Relaxed structures from a DFT study of MoO2Br2 adsorbed on Mo(110) precovered with 14.3 Al per nm²

They can include metastable forms and reference structures, such as a clean host or a free molecule. Learned potentials proposed many of the starting structures, and made any amorphous part.

A slab (Al16Br2Mo65O2, net moment 1 μB), relaxed in rev-vdW-DF2 with the first 32 atoms held:
85
Lattice="10.9074 0 0 -3.6358 10.2836 0 0 0 25" pbc="T T F"
Mo 0 0 6
Mo 2.727 0 6
Mo 5.454 0 6
Mo 8.181 0 6
Mo -0.909 2.571 6
Mo 1.818 2.571 6
Mo 4.545 2.571 6
Mo 7.272 2.571 6
Mo -1.818 5.142 6
Mo 0.909 5.142 6
Mo 3.636 5.142 6
Mo 6.363 5.142 6
Mo -2.727 7.713 6
Mo 0 7.713 6
Mo 2.727 7.713 6
Mo 5.454 7.713 6
Mo 0.909 1.285 8.226
Mo 3.636 1.285 8.226
Mo 6.363 1.285 8.226
Mo 9.089 1.285 8.226
Mo 0 3.856 8.226
Mo 2.727 3.856 8.226
Mo 5.454 3.856 8.226
Mo 8.181 3.856 8.226
Mo -0.909 6.427 8.226
Mo 1.818 6.427 8.226
Mo 4.545 6.427 8.226
Mo 7.272 6.427 8.226
Mo -1.818 8.998 8.226
Mo 0.909 8.998 8.226
Mo 3.636 8.998 8.226
Mo 6.363 8.998 8.226
Mo 0.005 0.002 10.446
Mo 2.71 0.007 10.446
Mo 5.45 0.008 10.448
Mo -0.007 7.711 10.438
Mo 2.734 7.716 10.438
Mo 8.172 0.01 10.457
Mo 1.801 2.574 10.451
Mo 4.545 2.57 10.458
Mo 7.25 2.577 10.459
Mo 9.988 2.567 10.459
Mo -1.815 5.145 10.477
Mo 0.9 5.149 10.451
Mo 3.648 5.139 10.451
Mo 6.36 5.141 10.473
Mo 5.461 7.709 10.463
Mo 8.18 7.709 10.461
Mo 9.084 1.305 12.609
Mo 2.728 3.865 12.624
Mo 1.846 6.457 12.624
Mo -1.813 9.01 12.637
Mo 0.899 9.009 12.615
Mo 6.359 9.022 12.642
Mo 0.869 1.297 12.686
Mo 3.594 1.286 12.652
Mo 6.353 1.268 12.718
Mo 0.008 3.831 12.726
Mo 5.468 3.841 12.725
Mo 8.175 3.851 12.657
Mo -0.878 6.443 12.728
Mo 4.571 6.412 12.676
Mo 7.299 6.439 12.734
Mo 3.64 8.984 12.666
Al -1.435 4.835 14.812
Al 1.368 4.955 14.813
Al 4.892 9.927 14.835
Al -3.195 9.974 14.83
Al 4.817 2.149 14.928
Al 2.145 2.372 14.872
Al 7.526 2.366 14.864
Al 4.013 4.738 14.883
Al 6.742 4.917 14.927
Al 3.223 7.346 14.933
Al -2.22 7.489 14.92
Al 0.53 7.513 14.866
Al 5.915 7.503 14.881
Al 2.151 9.87 14.881
Al -0.524 10.016 14.877
Al -0.537 2.306 15.094
O 8.877 1.274 15.563
O -1.027 3.696 16.231
Mo 8.01 4.077 16.937
Br -2.14 6.5 17.393
Br 6.261 2.638 17.864

A slab (Al16Br2Mo65O2, net moment 2.8 μB), relaxed in rev-vdW-DF2 with the first 32 atoms held:
85
Lattice="10.9074 0 0 -3.6358 10.2836 0 0 0 25" pbc="T T F"
Mo 0 0 6
Mo 2.727 0 6
Mo 5.454 0 6
Mo 8.181 0 6
Mo -0.909 2.571 6
Mo 1.818 2.571 6
Mo 4.545 2.571 6
Mo 7.272 2.571 6
Mo -1.818 5.142 6
Mo 0.909 5.142 6
Mo 3.636 5.142 6
Mo 6.363 5.142 6
Mo -2.727 7.713 6
Mo 0 7.713 6
Mo 2.727 7.713 6
Mo 5.454 7.713 6
Mo 0.909 1.285 8.226
Mo 3.636 1.285 8.226
Mo 6.363 1.285 8.226
Mo 9.089 1.285 8.226
Mo 0 3.856 8.226
Mo 2.727 3.856 8.226
Mo 5.454 3.856 8.226
Mo 8.181 3.856 8.226
Mo -0.909 6.427 8.226
Mo 1.818 6.427 8.226
Mo 4.545 6.427 8.226
Mo 7.272 6.427 8.226
Mo -1.818 8.998 8.226
Mo 0.909 8.998 8.226
Mo 3.636 8.998 8.226
Mo 6.363 8.998 8.226
Mo 5.461 0.015 10.444
Mo 4.532 2.578 10.436
Mo 7.278 2.578 10.449
Mo 6.358 5.145 10.444
Mo 3.615 5.154 10.438
Mo 4.543 10.282 10.445
Mo 1.8 2.578 10.458
Mo 9.994 2.57 10.462
Mo 0.896 5.142 10.45
Mo 9.082 5.128 10.467
Mo -2.725 7.716 10.463
Mo -0.002 7.722 10.468
Mo 2.717 7.731 10.452
Mo 5.452 7.712 10.453
Mo -3.624 10.274 10.464
Mo -0.907 10.277 10.464
Mo 3.624 1.322 12.648
Mo 6.384 1.338 12.63
Mo 2.693 3.871 12.622
Mo 5.418 3.853 12.63
Mo 4.518 6.427 12.625
Mo 6.365 8.98 12.639
Mo 0.914 1.252 12.652
Mo 9.083 1.264 12.66
Mo -0.017 3.836 12.749
Mo 8.186 3.862 12.712
Mo -0.93 6.365 12.652
Mo 1.809 6.438 12.684
Mo 7.245 6.393 12.68
Mo 3.657 9 12.684
Mo 0.956 9.086 12.673
Mo -1.78 8.963 12.772
Al 0.261 7.602 14.603
Al 2.17 2.404 14.814
Al 3.995 4.855 14.844
Al 5.735 7.382 14.83
Al -0.543 2.166 14.9
Al 4.933 2.324 14.88
Al 7.684 2.275 14.931
Al 6.666 4.792 14.851
Al 1.325 4.983 14.864
Al -2.463 7.328 14.863
Al 3.035 7.434 14.88
Al -3.251 9.956 14.855
Al 4.997 9.994 14.926
Al -0.421 10.178 14.947
Al 2.318 10.16 14.867
Al -1.364 4.803 15.176
O -2.053 6.218 16.235
O 0.178 5.022 16.255
Mo -0.224 6.905 16.965
Br 2.344 7.482 17.361
Br -0.852 9.459 17.419

A slab (Al16Br2Mo65O2, net moment 1.5 μB), relaxed in rev-vdW-DF2 with the first 32 atoms held:
85
Lattice="10.9074 0 0 -3.6358 10.2836 0 0 0 25" pbc="T T F"
Mo 0 0 6
Mo 2.727 0 6
Mo 5.454 0 6
Mo 8.181 0 6
Mo -0.909 2.571 6
Mo 1.818 2.571 6
Mo 4.545 2.571 6
Mo 7.272 2.571 6
Mo -1.818 5.142 6
Mo 0.909 5.142 6
Mo 3.636 5.142 6
Mo 6.363 5.142 6
Mo -2.727 7.713 6
Mo 0 7.713 6
Mo 2.727 7.713 6
Mo 5.454 7.713 6
Mo 0.909 1.285 8.226
Mo 3.636 1.285 8.226
Mo 6.363 1.285 8.226
Mo 9.089 1.285 8.226
Mo 0 3.856 8.226
Mo 2.727 3.856 8.226
Mo 5.454 3.856 8.226
Mo 8.181 3.856 8.226
Mo -0.909 6.427 8.226
Mo 1.818 6.427 8.226
Mo 4.545 6.427 8.226
Mo 7.272 6.427 8.226
Mo -1.818 8.998 8.226
Mo 0.909 8.998 8.226
Mo 3.636 8.998 8.226
Mo 6.363 8.998 8.226
Mo 5.447 0.003 10.436
Mo 8.173 0.009 10.431
Mo -0.91 2.579 10.447
Mo 5.446 7.718 10.442
Mo -0.91 10.273 10.447
Mo 7.265 10.274 10.436
Mo 1.814 2.58 10.453
Mo 4.534 2.584 10.458
Mo 7.272 2.592 10.453
Mo -1.818 5.143 10.462
Mo 0.911 5.136 10.483
Mo 3.635 5.143 10.476
Mo 6.348 5.146 10.458
Mo -2.719 7.714 10.451
Mo 0.003 7.711 10.468
Mo 2.722 7.718 10.461
Mo 0.871 1.258 12.603
Mo 3.608 1.271 12.607
Mo 6.335 1.324 12.613
Mo 9.064 1.284 12.646
Mo 7.238 6.428 12.609
Mo 3.636 9.028 12.641
Mo 6.362 8.988 12.643
Mo 0.004 3.844 12.713
Mo 5.454 3.886 12.712
Mo 8.19 3.867 12.679
Mo -0.907 6.396 12.697
Mo 1.826 6.383 12.698
Mo 4.51 6.445 12.694
Mo -1.792 8.978 12.69
Mo 0.938 9.003 12.703
Mo 2.737 3.825 12.756
Al -0.626 2.251 14.843
Al 4.753 2.317 14.804
Al 7.539 2.276 14.837
Al -2.415 7.345 14.808
Al 0.369 7.415 14.779
Al 3.071 7.657 14.843
Al 2.054 2.048 14.854
Al 5.831 7.417 14.88
Al -3.179 9.987 14.851
Al -0.397 10.027 14.921
Al 4.995 10.017 14.899
Al 2.295 10.197 14.872
Al 6.995 4.952 14.953
Al 4.269 5.055 15.011
Al 1.558 4.585 15.062
Al -1.14 4.942 15.075
O 2.926 5.069 16.229
O 0.304 5.293 16.185
Mo 1.792 6.695 16.814
Br -0.181 8.361 17.353
Br 3.441 7.782 18.277

A slab (Al16Br2Mo65O2, net moment 1.9 μB), relaxed in rev-vdW-DF2 with the first 32 atoms held:
85
Lattice="10.9074 0 0 -3.6358 10.2836 0 0 0 25" pbc="T T F"
Mo 0 0 6
Mo 2.727 0 6
Mo 5.454 0 6
Mo 8.181 0 6
Mo -0.909 2.571 6
Mo 1.818 2.571 6
Mo 4.545 2.571 6
Mo 7.272 2.571 6
Mo -1.818 5.142 6
Mo 0.909 5.142 6
Mo 3.636 5.142 6
Mo 6.363 5.142 6
Mo -2.727 7.713 6
Mo 0 7.713 6
Mo 2.727 7.713 6
Mo 5.454 7.713 6
Mo 0.909 1.285 8.226
Mo 3.636 1.285 8.226
Mo 6.363 1.285 8.226
Mo 9.089 1.285 8.226
Mo 0 3.856 8.226
Mo 2.727 3.856 8.226
Mo 5.454 3.856 8.226
Mo 8.181 3.856 8.226
Mo -0.909 6.427 8.226
Mo 1.818 6.427 8.226
Mo 4.545 6.427 8.226
Mo 7.272 6.427 8.226
Mo -1.818 8.998 8.226
Mo 0.909 8.998 8.226
Mo 3.636 8.998 8.226
Mo 6.363 8.998 8.226
Mo -0.008 7.706 10.438
Mo 2.729 7.724 10.444
Mo 8.179 7.706 10.442
Mo -0.002 0.002 10.45
Mo 2.72 0.01 10.452
Mo 5.451 0.018 10.451
Mo 8.181 0.009 10.468
Mo 1.809 2.565 10.467
Mo 4.542 2.571 10.464
Mo 7.265 2.576 10.462
Mo 9.995 2.564 10.462
Mo -1.814 5.144 10.459
Mo 0.902 5.146 10.45
Mo 6.35 5.149 10.453
Mo 3.637 5.154 10.452
Mo 5.446 7.709 10.451
Mo 2.711 3.836 12.639
Mo 8.151 3.855 12.627
Mo 1.851 6.487 12.631
Mo -1.835 8.972 12.62
Mo 0.887 9.029 12.595
Mo 6.337 8.989 12.636
Mo 0.911 1.256 12.723
Mo 3.65 1.293 12.724
Mo 6.378 1.308 12.704
Mo 9.091 1.276 12.685
Mo -0.012 3.814 12.71
Mo 5.428 3.856 12.682
Mo -0.889 6.393 12.692
Mo 4.547 6.425 12.722
Mo 7.271 6.419 12.655
Mo 3.613 9.015 12.664
Al 1.264 5.031 14.652
Al 0.431 7.584 14.806
Al -3.372 9.91 14.846
Al -0.676 9.973 14.828
Al 2.059 9.985 14.838
Al 3.942 4.733 14.887
Al -1.467 4.753 14.894
Al 6.716 4.857 14.853
Al -2.274 7.421 14.866
Al 5.925 7.473 14.897
Al 4.827 9.986 14.887
Al 2.498 2.316 14.952
Al 5.257 2.38 15.032
Al 7.942 2.387 14.968
Al 3.184 7.43 14.974
Al -0.207 2.31 15.083
O 3.869 3.107 16.037
O 1.227 2.562 16.234
Mo 2.096 4.333 16.856
Br -0.275 5.037 17.535
Br 3.123 6.69 17.505

A slab (Al16Br2Mo65O2, net moment 1 μB), relaxed in rev-vdW-DF2 with the first 32 atoms held:
85
Lattice="10.9074 0 0 -3.6358 10.2836 0 0 0 25" pbc="T T F"
Mo 0 0 6
Mo 2.727 0 6
Mo 5.454 0 6
Mo 8.181 0 6
Mo -0.909 2.571 6
Mo 1.818 2.571 6
Mo 4.545 2.571 6
Mo 7.272 2.571 6
Mo -1.818 5.142 6
Mo 0.909 5.142 6
Mo 3.636 5.142 6
Mo 6.363 5.142 6
Mo -2.727 7.713 6
Mo 0 7.713 6
Mo 2.727 7.713 6
Mo 5.454 7.713 6
Mo 0.909 1.285 8.226
Mo 3.636 1.285 8.226
Mo 6.363 1.285 8.226
Mo 9.089 1.285 8.226
Mo 0 3.856 8.226
Mo 2.727 3.856 8.226
Mo 5.454 3.856 8.226
Mo 8.181 3.856 8.226
Mo -0.909 6.427 8.226
Mo 1.818 6.427 8.226
Mo 4.545 6.427 8.226
Mo 7.272 6.427 8.226
Mo -1.818 8.998 8.226
Mo 0.909 8.998 8.226
Mo 3.636 8.998 8.226
Mo 6.363 8.998 8.226
Mo 5.434 0.011 10.449
Mo 4.535 2.585 10.45
Mo 7.269 2.574 10.444
Mo 6.351 5.138 10.436
Mo 3.634 5.154 10.437
Mo 2.724 7.735 10.442
Mo 5.455 7.721 10.441
Mo 8.176 0.006 10.454
Mo -0.904 2.567 10.461
Mo 1.817 2.57 10.466
Mo -1.808 5.136 10.45
Mo 0.91 5.137 10.451
Mo -2.726 7.708 10.461
Mo -0.013 7.717 10.464
Mo -3.63 10.273 10.48
Mo -0.916 10.277 10.466
Mo 6.334 1.299 12.62
Mo 8.182 3.841 12.628
Mo 7.254 6.399 12.629
Mo 1.814 6.483 12.625
Mo 4.542 6.47 12.632
Mo 0.898 1.228 12.688
Mo 3.612 1.32 12.699
Mo 9.079 1.263 12.689
Mo 0.02 3.816 12.705
Mo 2.745 3.919 12.668
Mo 5.46 3.859 12.667
Mo -0.909 6.372 12.67
Mo 0.9 9.034 12.651
Mo 3.631 9.027 12.664
Mo 6.362 8.993 12.704
Mo -1.828 8.955 12.761
Al 1.991 2.592 14.727
Al 7.591 2.252 14.816
Al 0.298 7.596 14.8
Al 4.848 2.305 14.89
Al -1.385 4.588 14.931
Al 6.802 4.825 14.887
Al 4.062 4.995 14.868
Al 1.292 5.128 14.854
Al 5.851 7.38 14.87
Al 3.083 7.486 14.866
Al 2.277 10.062 14.888
Al -0.506 10.217 14.864
Al -0.575 1.97 14.962
Al -2.365 7.021 14.958
Al 5.106 10.012 15.008
Al -3.123 9.492 15.155
O 10.258 0.315 16.073
O -1.701 10.068 16.235
Mo 1.148 1.521 16.824
Br 3.626 2.304 17.329
Br 0.125 2.757 18.66
